Computed values

Cu4Sc3Ge4 (space group Immm), r2SCAN-optimized geometry with lattice parameters a < b < c by r2SCAN+SOC + Boltzmann transport with a constant mean free path (remark: the same calculation in r2SCAN missed its lab check; a component's sign depends on the scattering that is assumed; so anisotropic that a polycrystal's value can lie far from the mean) → weak-field ordinary Hall coefficient at 295 K with the magnetic field along the a axis 7.96 ×10⁻¹⁰ m³/C, 295 K ordinary Hall coeff. (low field, B along b, − for electrons, + for holes) 5.37 ×10⁻¹⁰ m³/C, normal Hall coefficient at 295 K in a weak magnetic field parallel to c (negative for n-type conduction) 11.7 ×10⁻¹⁰ m³/C, direction-averaged initial slope dρ_H/dB of the ordinary Hall resistivity at 295 K (negative if electron-like) 8.33 ×10⁻¹⁰ m³/C
D019 AlLa3, r2SCAN-relaxed structure by r2SCAN+SOC + Boltzmann transport with a constant relaxation time (remark: the same calculation in r2SCAN missed its lab check on Hall coefficients for a constant mean free path; a component's sign depends on the scattering that is assumed) → weak-field ordinary Hall coefficient at 295 K with the magnetic field along the a axis 0.003 ×10⁻¹⁰ m³/C, normal Hall coefficient at 295 K in a weak magnetic field parallel to c (negative for n-type conduction) -3.14 ×10⁻¹⁰ m³/C, direction-averaged initial slope dρ_H/dB of the ordinary Hall resistivity at 295 K (negative if electron-like) -1.05 ×10⁻¹⁰ m³/C
Ga2Pt2Ba (space group P2_1/c), crystal structure from r²SCAN, cell edges b, c, a in order of increasing length by r2SCAN+SOC + Boltzmann transport with a constant mean free path (remark: the same calculation in r2SCAN missed its lab check; a component's sign depends on the scattering that is assumed; so anisotropic that a polycrystal's value can lie far from the mean) → direction-averaged initial slope dρ_H/dB of the ordinary Hall resistivity at 295 K (negative if electron-like) 4.81 ×10⁻¹⁰ m³/C
PdBaAs (space group P-6m2) by r2SCAN + Boltzmann transport with electron-phonon scattering (remark: this method missed its lab check on Hall coefficients for a constant mean free path; without dispersion, so weakly bound layers or chains may lie too far apart; so anisotropic that a polycrystal's value can lie far from the mean) → weak-field ordinary Hall coefficient at 295 K with the magnetic field along the a axis 4.39 ×10⁻¹⁰ m³/C, normal Hall coefficient at 295 K in a weak magnetic field parallel to c (negative for n-type conduction) 5.62 ×10⁻¹⁰ m³/C, direction-averaged initial slope dρ_H/dB of the ordinary Hall resistivity at 295 K (negative if electron-like) 4.80 ×10⁻¹⁰ m³/C, 295 K Hall mobility calculated from directional means (phonon scattering only) 16 cm2/V·s
niobium monoxide (NbO) (space group Pm-3m), r2SCAN-relaxed structure by PBEsol + Boltzmann transport with a constant relaxation time (remark: the same calculation in r2SCAN missed its lab check on Hall coefficients for a constant mean free path; the mean Hall coefficient's sign depends on the scattering that is assumed) → initial slope dρ_H/dB of the ordinary Hall resistivity at 295 K (negative if electron-like) -0.368 ×10⁻¹⁰ m³/C
In9Ni2K (space group P6/mmm), r2SCAN-relaxed structure by LAK + Boltzmann transport with a constant mean free path (remark: the same calculation in r2SCAN missed its lab check; a component's sign depends on the scattering that is assumed) → weak-field ordinary Hall coefficient at 295 K with the magnetic field along the a axis 0.311 ×10⁻¹⁰ m³/C, normal Hall coefficient at 295 K in a weak magnetic field parallel to c (negative for n-type conduction) -2.90 ×10⁻¹⁰ m³/C, direction-averaged initial slope dρ_H/dB of the ordinary Hall resistivity at 295 K (negative if electron-like) -0.758 ×10⁻¹⁰ m³/C
Sn2Ni4Sr (space group I4/mcm), r2SCAN-relaxed structure by HSE06 + Boltzmann transport with a constant relaxation time (remark: the same calculation in r2SCAN missed its lab check on Hall coefficients for a constant mean free path) → weak-field ordinary Hall coefficient at 295 K with the magnetic field along the a axis -1.22 ×10⁻¹⁰ m³/C, normal Hall coefficient at 295 K in a weak magnetic field parallel to c (negative for n-type conduction) -1.49 ×10⁻¹⁰ m³/C, direction-averaged initial slope dρ_H/dB of the ordinary Hall resistivity at 295 K (negative if electron-like) -1.31 ×10⁻¹⁰ m³/C
LaIrSi (space group P213), r2SCAN structure by r2SCAN + Boltzmann transport with a constant relaxation time (remark: this method missed its lab check on Hall coefficients for a constant mean free path) → initial slope dρ_H/dB of the ordinary Hall resistivity at 295 K (negative if electron-like) 8.47 ×10⁻¹⁰ m³/C
AlNi2Lu2 (space group Immm), r2SCAN-optimized geometry with lattice parameters a < b < c by PBEsol + Boltzmann transport with a constant mean free path (remark: the same calculation in r2SCAN missed its lab check; so anisotropic that a polycrystal's value can lie far from the mean) → weak-field ordinary Hall coefficient at 295 K with the magnetic field along the a axis -2.25 ×10⁻¹⁰ m³/C, 295 K ordinary Hall coeff. (low field, B along b, − for electrons, + for holes) 2.87 ×10⁻¹⁰ m³/C, normal Hall coefficient at 295 K in a weak magnetic field parallel to c (negative for n-type conduction) 1.90 ×10⁻¹⁰ m³/C, direction-averaged initial slope dρ_H/dB of the ordinary Hall resistivity at 295 K (negative if electron-like) 0.841 ×10⁻¹⁰ m³/C
Sn5La2 (space group Cmmm), structure optimized with r2SCAN, axes chosen so that b > c > a by r2SCAN + Boltzmann transport with a constant mean free path (remark: this method missed its lab check; a component's sign depends on the scattering that is assumed; the bands' parts of the mean Hall coefficient nearly cancel, so unequal scattering could change even its sign; so anisotropic that a polycrystal's value can lie far from the mean) → weak-field ordinary Hall coefficient at 295 K with the magnetic field along the a axis 4.54 ×10⁻¹⁰ m³/C, 295 K ordinary Hall coeff. (low field, B along b, − for electrons, + for holes) -2.77 ×10⁻¹⁰ m³/C, normal Hall coefficient at 295 K in a weak magnetic field parallel to c (negative for n-type conduction) 12.6 ×10⁻¹⁰ m³/C, direction-averaged initial slope dρ_H/dB of the ordinary Hall resistivity at 295 K (negative if electron-like) 4.78 ×10⁻¹⁰ m³/C
YNiAl2 (space group Cmcm), r2SCAN structure, axes a < c < b by HSE06 + Boltzmann transport with a constant relaxation time (remark: the same calculation in r2SCAN missed its lab check on Hall coefficients for a constant mean free path; a component's sign depends on the scattering that is assumed; so anisotropic that a polycrystal's value can lie far from the mean) → weak-field ordinary Hall coefficient at 295 K with the magnetic field along the a axis -0.057 ×10⁻¹⁰ m³/C, 295 K ordinary Hall coeff. (low field, B along b, − for electrons, + for holes) 3.06 ×10⁻¹⁰ m³/C, normal Hall coefficient at 295 K in a weak magnetic field parallel to c (negative for n-type conduction) 3.29 ×10⁻¹⁰ m³/C, direction-averaged initial slope dρ_H/dB of the ordinary Hall resistivity at 295 K (negative if electron-like) 2.10 ×10⁻¹⁰ m³/C
PdCa3 (space group Pnma), r²SCAN geometry, c < a < b setting by r2SCAN+SOC + Boltzmann transport with a constant mean free path (remark: the same calculation in r2SCAN missed its lab check; the mean Hall coefficient's sign depends on the scattering that is assumed) → weak-field ordinary Hall coefficient at 295 K with the magnetic field along the a axis 1.29 ×10⁻¹⁰ m³/C, 295 K ordinary Hall coeff. (low field, B along b, − for electrons, + for holes) 1.37 ×10⁻¹⁰ m³/C, normal Hall coefficient at 295 K in a weak magnetic field parallel to c (negative for n-type conduction) 5.82 ×10⁻¹⁰ m³/C, direction-averaged initial slope dρ_H/dB of the ordinary Hall resistivity at 295 K (negative if electron-like) 2.83 ×10⁻¹⁰ m³/C
LaPt4In (space group F-43m), r2SCAN structure by r2SCAN + Boltzmann transport with a constant relaxation time (remark: this method missed its lab check on Hall coefficients for a constant mean free path; the mean Hall coefficient's sign depends on the scattering that is assumed) → initial slope dρ_H/dB of the ordinary Hall resistivity at 295 K (negative if electron-like) 2.77 ×10⁻¹⁰ m³/C
alpha-AuTi by PBEsol + Boltzmann transport with electron-phonon scattering (remark: the same calculation in r2SCAN missed its lab check on Hall coefficients for a constant mean free path; so anisotropic that a polycrystal's value can lie far from the mean) → weak-field ordinary Hall coefficient at 295 K with the magnetic field along the a axis 0.914 ×10⁻¹⁰ m³/C, normal Hall coefficient at 295 K in a weak magnetic field parallel to c (negative for n-type conduction) 0.962 ×10⁻¹⁰ m³/C, direction-averaged initial slope dρ_H/dB of the ordinary Hall resistivity at 295 K (negative if electron-like) 0.930 ×10⁻¹⁰ m³/C, 295 K Hall mobility calculated from directional means (phonon scattering only) 6.1 cm2/V·s
Mo2NiB2 (space group Immm), r2SCAN structure, axes a < b < c by r2SCAN + Boltzmann transport with a constant mean free path (remark: this method missed its lab check; the bands' parts of the mean Hall coefficient nearly cancel, so unequal scattering could change even its sign) → weak-field ordinary Hall coefficient at 295 K with the magnetic field along the a axis 3.88 ×10⁻¹⁰ m³/C, 295 K ordinary Hall coeff. (low field, B along b, − for electrons, + for holes) -5.10 ×10⁻¹⁰ m³/C, normal Hall coefficient at 295 K in a weak magnetic field parallel to c (negative for n-type conduction) 3.44 ×10⁻¹⁰ m³/C, direction-averaged initial slope dρ_H/dB of the ordinary Hall resistivity at 295 K (negative if electron-like) 0.743 ×10⁻¹⁰ m³/C
Al4La (space group I4/mmm), r2SCAN-relaxed structure by r2SCAN+SOC + Boltzmann transport with a constant relaxation time (remark: the same calculation in r2SCAN missed its lab check on Hall coefficients for a constant mean free path) → weak-field ordinary Hall coefficient at 295 K with the magnetic field along the a axis 3.26 ×10⁻¹⁰ m³/C, normal Hall coefficient at 295 K in a weak magnetic field parallel to c (negative for n-type conduction) 6.13 ×10⁻¹⁰ m³/C, direction-averaged initial slope dρ_H/dB of the ordinary Hall resistivity at 295 K (negative if electron-like) 4.22 ×10⁻¹⁰ m³/C
Al5Ni2Zr (space group I4/mmm) by r2SCAN + Boltzmann transport with electron-phonon scattering (remark: this method missed its lab check on Hall coefficients for a constant mean free path; so anisotropic that a polycrystal's value can lie far from the mean) → weak-field ordinary Hall coefficient at 295 K with the magnetic field along the a axis 5.63 ×10⁻¹⁰ m³/C, normal Hall coefficient at 295 K in a weak magnetic field parallel to c (negative for n-type conduction) 0.649 ×10⁻¹⁰ m³/C, direction-averaged initial slope dρ_H/dB of the ordinary Hall resistivity at 295 K (negative if electron-like) 3.97 ×10⁻¹⁰ m³/C, 295 K Hall mobility calculated from directional means (phonon scattering only) 29 cm2/V·s
Rh2As (space group Fm-3m) by RPBE + Boltzmann transport with electron-phonon scattering (remark: the same calculation in r2SCAN missed its lab check on Hall coefficients for a constant mean free path) → initial slope dρ_H/dB of the ordinary Hall resistivity at 295 K (negative if electron-like) 2.87 ×10⁻¹⁰ m³/C, μ_Hall (T = 295 K, e-ph scattering only) 57 cm2/V·s
Ni7Lu3B2 (space group P6_3/mmc), r2SCAN-relaxed structure by HSE06 + Boltzmann transport with a constant relaxation time (remark: the same calculation in r2SCAN missed its lab check on Hall coefficients for a constant mean free path) → weak-field ordinary Hall coefficient at 295 K with the magnetic field along the a axis -3.45 ×10⁻¹⁰ m³/C, normal Hall coefficient at 295 K in a weak magnetic field parallel to c (negative for n-type conduction) -4.76 ×10⁻¹⁰ m³/C, direction-averaged initial slope dρ_H/dB of the ordinary Hall resistivity at 295 K (negative if electron-like) -3.89 ×10⁻¹⁰ m³/C
WGe2 (space group Pnma), r2SCAN structure, axes b < a < c by r2SCAN+SOC + Boltzmann transport with a constant mean free path (remark: the same calculation in r2SCAN missed its lab check; a component's sign depends on the scattering that is assumed) → weak-field ordinary Hall coefficient at 295 K with the magnetic field along the a axis 35.1 ×10⁻¹⁰ m³/C, 295 K ordinary Hall coeff. (low field, B along b, − for electrons, + for holes) -44.5 ×10⁻¹⁰ m³/C, normal Hall coefficient at 295 K in a weak magnetic field parallel to c (negative for n-type conduction) 8.81 ×10⁻¹⁰ m³/C, direction-averaged initial slope dρ_H/dB of the ordinary Hall resistivity at 295 K (negative if electron-like) -0.181 ×10⁻¹⁰ m³/C
Au2Ca5 (space group C2/c), crystal structure from r²SCAN, cell edges b, c, a in order of increasing length by r2SCAN+SOC + Boltzmann transport with a constant relaxation time (remark: the same calculation in r2SCAN missed its lab check on Hall coefficients for a constant mean free path; the mean Hall coefficient's sign depends on the scattering that is assumed) → direction-averaged initial slope dρ_H/dB of the ordinary Hall resistivity at 295 K (negative if electron-like) -0.536 ×10⁻¹⁰ m³/C
Ta6Zn7 (space group R-3m), r2SCAN structure by PBEsol + Boltzmann transport with a constant relaxation time (remark: the same calculation in r2SCAN missed its lab check on Hall coefficients for a constant mean free path) → weak-field ordinary Hall coefficient at 295 K with the magnetic field along the a axis 4.65 ×10⁻¹⁰ m³/C, normal Hall coefficient at 295 K in a weak magnetic field parallel to c (negative for n-type conduction) -17.2 ×10⁻¹⁰ m³/C, direction-averaged initial slope dρ_H/dB of the ordinary Hall resistivity at 295 K (negative if electron-like) -2.62 ×10⁻¹⁰ m³/C
zirconium ruthenium phosphide (ZrRuP) (space group Pnma), after r2SCAN structural relaxation, unit cell with b < a < c by LAK + Boltzmann transport with a constant relaxation time (remark: the same calculation in r2SCAN missed its lab check on Hall coefficients for a constant mean free path) → weak-field ordinary Hall coefficient at 295 K with the magnetic field along the a axis -0.842 ×10⁻¹⁰ m³/C, 295 K ordinary Hall coeff. (low field, B along b, − for electrons, + for holes) 0.148 ×10⁻¹⁰ m³/C, normal Hall coefficient at 295 K in a weak magnetic field parallel to c (negative for n-type conduction) -0.397 ×10⁻¹⁰ m³/C, direction-averaged initial slope dρ_H/dB of the ordinary Hall resistivity at 295 K (negative if electron-like) -0.364 ×10⁻¹⁰ m³/C
Lu4B3C4 (space group P-1), r2SCAN-optimized geometry with lattice parameters a < b < c by r2SCAN + Boltzmann transport with a constant relaxation time (remark: this method missed its lab check on Hall coefficients for a constant mean free path; the mean Hall coefficient's sign depends on the scattering that is assumed; so anisotropic that a polycrystal's value can lie far from the mean) → direction-averaged initial slope dρ_H/dB of the ordinary Hall resistivity at 295 K (negative if electron-like) -0.549 ×10⁻¹⁰ m³/C
MoHfSi (space group Pnma), after r2SCAN structural relaxation, unit cell with b < a < c by HSE06 + Boltzmann transport with a constant mean free path (remark: the same calculation in r2SCAN missed its lab check; a component's sign depends on the scattering that is assumed) → weak-field ordinary Hall coefficient at 295 K with the magnetic field along the a axis 3.26 ×10⁻¹⁰ m³/C, 295 K ordinary Hall coeff. (low field, B along b, − for electrons, + for holes) -4.49 ×10⁻¹⁰ m³/C, normal Hall coefficient at 295 K in a weak magnetic field parallel to c (negative for n-type conduction) 7.12 ×10⁻¹⁰ m³/C, direction-averaged initial slope dρ_H/dB of the ordinary Hall resistivity at 295 K (negative if electron-like) 1.97 ×10⁻¹⁰ m³/C
TlSr (space group Pm-3m), r2SCAN-relaxed structure by r2SCAN+SOC + Boltzmann transport with a constant mean free path (remark: the same calculation in r2SCAN missed its lab check) → initial slope dρ_H/dB of the ordinary Hall resistivity at 295 K (negative if electron-like) 0.146 ×10⁻¹⁰ m³/C
GaNi2 (space group P6_3/mmc), r2SCAN-relaxed structure by r2SCAN+SOC + Boltzmann transport with a constant relaxation time (remark: the same calculation in r2SCAN missed its lab check on Hall coefficients for a constant mean free path; the lattice has imaginary phonons at 295 K in one or more functionals; a component's sign depends on the scattering that is assumed; so anisotropic that a polycrystal's value can lie far from the mean) → weak-field ordinary Hall coefficient at 295 K with the magnetic field along the a axis -0.442 ×10⁻¹⁰ m³/C, normal Hall coefficient at 295 K in a weak magnetic field parallel to c (negative for n-type conduction) 1.80 ×10⁻¹⁰ m³/C, direction-averaged initial slope dρ_H/dB of the ordinary Hall resistivity at 295 K (negative if electron-like) 0.306 ×10⁻¹⁰ m³/C
alpha-titanium, r2SCAN-relaxed structure by PBEsol + Boltzmann transport with a constant mean free path (remark: the same calculation in r2SCAN missed its lab check; the lattice has imaginary phonons at 295 K in one or more functionals) → weak-field ordinary Hall coefficient at 295 K with the magnetic field along the a axis -1.90 ×10⁻¹⁰ m³/C, normal Hall coefficient at 295 K in a weak magnetic field parallel to c (negative for n-type conduction) 0.509 ×10⁻¹⁰ m³/C, direction-averaged initial slope dρ_H/dB of the ordinary Hall resistivity at 295 K (negative if electron-like) -1.10 ×10⁻¹⁰ m³/C
YNiSi (space group Pnma), r2SCAN structure, axes b < a < c by PBEsol + Boltzmann transport with a constant mean free path (remark: the same calculation in r2SCAN missed its lab check; so anisotropic that a polycrystal's value can lie far from the mean) → weak-field ordinary Hall coefficient at 295 K with the magnetic field along the a axis 4.47 ×10⁻¹⁰ m³/C, 295 K ordinary Hall coeff. (low field, B along b, − for electrons, + for holes) -1.17 ×10⁻¹⁰ m³/C, normal Hall coefficient at 295 K in a weak magnetic field parallel to c (negative for n-type conduction) 2.88 ×10⁻¹⁰ m³/C, direction-averaged initial slope dρ_H/dB of the ordinary Hall resistivity at 295 K (negative if electron-like) 2.06 ×10⁻¹⁰ m³/C
zirconium tin carbide MAX phase, r2SCAN-relaxed structure by LAK + Boltzmann transport with a constant mean free path (remark: the same calculation in r2SCAN missed its lab check; a component's sign depends on the scattering that is assumed) → weak-field ordinary Hall coefficient at 295 K with the magnetic field along the a axis -1.68 ×10⁻¹⁰ m³/C, normal Hall coefficient at 295 K in a weak magnetic field parallel to c (negative for n-type conduction) -1.45 ×10⁻¹⁰ m³/C, direction-averaged initial slope dρ_H/dB of the ordinary Hall resistivity at 295 K (negative if electron-like) -1.60 ×10⁻¹⁰ m³/C
ZrSi2-type LuGe2, r²SCAN geometry, c < a < b setting by LAK + Boltzmann transport with a constant mean free path (remark: the same calculation in r2SCAN missed its lab check; so anisotropic that a polycrystal's value can lie far from the mean) → weak-field ordinary Hall coefficient at 295 K with the magnetic field along the a axis 2.42 ×10⁻¹⁰ m³/C, 295 K ordinary Hall coeff. (low field, B along b, − for electrons, + for holes) 1.20 ×10⁻¹⁰ m³/C, normal Hall coefficient at 295 K in a weak magnetic field parallel to c (negative for n-type conduction) 5.34 ×10⁻¹⁰ m³/C, direction-averaged initial slope dρ_H/dB of the ordinary Hall resistivity at 295 K (negative if electron-like) 2.99 ×10⁻¹⁰ m³/C
LiGe (space group I41/amd), r2SCAN structure by LAK + Boltzmann transport with a constant relaxation time (remark: the same calculation in r2SCAN missed its lab check on Hall coefficients for a constant mean free path) → weak-field ordinary Hall coefficient at 295 K with the magnetic field along the a axis 7.56 ×10⁻¹⁰ m³/C, normal Hall coefficient at 295 K in a weak magnetic field parallel to c (negative for n-type conduction) 2.38 ×10⁻¹⁰ m³/C, direction-averaged initial slope dρ_H/dB of the ordinary Hall resistivity at 295 K (negative if electron-like) 5.83 ×10⁻¹⁰ m³/C